With r2SCAN+rVV10, we obtain for Cl6Hg3Te2U in P21/c a Te-site V_zz of -17.2 ×10²¹ V/m² and an asymmetry parameter η of the Te EFG tensor of 0.24.